r2SCAN run on NbV2Ga2 [C2/m], (001) surface, 14.5 Å film (remark: doubtful: the cells may be in different spin or electronic states, so their differences needn't come from the stated change) finished: work function = 3.47 eV
HSE06 run on AuSn3Sb [P21/c], (010) surface, 6.7 Å film finished: work function = 4.33 eV
PBEsol run on hexagonal MgNi₃ [P6₃/mmc], (0001) surface plane, 6.2 Å thick film finished: work function = 4.42 eV
HSE06 run on VIr₈, film with its surfaces parallel to the (110) planes, film thickness ~11 Å, {100}-oriented with respect to the parent cubic axes, Co in place of the outermost Ir (remark: doubtful: the result may owe much to the strain of another method's geometry) finished: work function = 3.39 eV
LDA run on Bi₃InSb₂Te₉, Hf dopant on a Sb site (site 2 of 2) in a sheet, 1/4 substitution (remark: doubtful) finished: work function = 4.56 eV
HISS run on hexagonal PdSn [P6₃/mmc], (101̄0) surface plane, 10.6 Å thick film finished: work function = 4.48 eV
PBEsol run on ZrTaC₂, film with its surfaces parallel to the (010) planes, ~9 Å thick, outermost Ta replaced by W finished: work function = 3.60 eV
HSEsol run on orthorhombic TiSn₂ [Fddd], (010) surface plane, 9.7 Å thick film finished: work function = 4.02 eV
HSE06 run on Ti3Co2Ga3 [P-62m], (10-10) surface, 22.8 Å film finished: work function = 4.08 eV
HSE06 run on monoclinic Sn₅HgSe₆ [C2/m], (010) surface plane, 6.3 Å thick film (remark: doubtful: this k-mesh is coarse for a metal) finished: work function = 4.33 eV
PBEsol run on tetragonal CeNi₂Si₂ [I4/mmm], (100) surface plane, 6.0 Å thick film finished: work function = 3.84 eV
HSE06 run on monoclinic Zr₂Pt₂Ga [C2/c], (100) surface plane, 13.3 Å thick film finished: work function = 3.87 eV
WC run on La4YSn3 [I4/mcm], (100) surface, 12.4 Å film finished: work function = 2.52 eV
MS1 run on orthorhombic ZrTi₃N₂ [Amm2], (010) surface plane, 6.9 Å thick film finished: work function = 3.54 eV
PBEsol run on monoclinic AgMnO₂ [C2/m], (010) surface plane, 8.6 Å thick film (remark: not the ground state) finished: work function = 3.94 eV
r2SCAN run on In₂Se, film with its surfaces parallel to the (001) planes, ~9 Å thick, outermost In replaced by Tl finished: work function = 3.20 eV
HSEsol run on tetragonal W₂Cr [I4/mmm], (001) surface plane, 13.7 Å thick film finished: work function = 4.32 eV
r2SCAN run on tetragonal Zr₃RuFe₂ [P4/mmm], (101) surface plane, 6.0 Å thick film (remark: doubtful) finished: work function = 3.63 eV
r2SCAN+rVV10 run on orthorhombic Sn₃CuO₄ [Amm2], 2D slab, 1L (remark: doubtful) finished: work function = 4.76 eV
optPBE-vdW run on orthorhombic Mg₆Pd₅Sn [Immm], (001) surface plane, 13.3 Å thick film finished: work function = 4.15 eV
LDA run on HfZrBiSb [P-3m1], (11-20) surface, 10.3 Å film finished: work function = 4.03 eV
optB88-vdW run on hexagonal Mg₃Y₃Ir₂Au [P6̄2m], (101̄0) surface plane, 6.4 Å thick film finished: work function = 3.36 eV
r2SCAN run on orthorhombic TiPdP [Pnma], (001) surface plane, 10.9 Å thick film finished: work function = 3.83 eV
PBEsol run on tetragonal Co₃Ga₂Al [P4/mmm], (110) surface plane, 8.0 Å thick film finished: work function = 4.96 eV
r2SCAN+D3(BJ) run on orthorhombic HfZrN₂ [Pmmn], (100) surface plane, 14.1 Å thick film finished: work function = 3.92 eV
HISS run on hexagonal Sc₆FeSe₂ [P6̄2m], (101̄0) surface plane, 12.7 Å thick film finished: work function = 3.00 eV
PBEsol run on tetragonal Ni₈Cu [I4/mmm], (110) surface plane, 5.2 Å thick film finished: work function = 5.05 eV
HSE06 run on tetragonal CaPd₄P₂ [P4₂/mnm], (001) surface plane, 7.4 Å thick film finished: work function = 4.19 eV
HSE06 run on tetragonal Ti₂NbCN₂ [I4mm], (110) surface plane, 6.4 Å thick film finished: work function = 2.90 eV
r2SCAN run on tetragonal YbPb [P4/mmm], (110) surface plane, 5.0 Å thick film finished: work function = 2.87 eV
PBEsol run on cubic HfGe [Fm3̄m], (001) surface plane, 16.1 Å thick film finished: work function = 4.42 eV
PBEsol run on WSTe, As dopant on a S site in a sheet, 1/12 substitution (remark: doubtful) finished: work function = 5.01 eV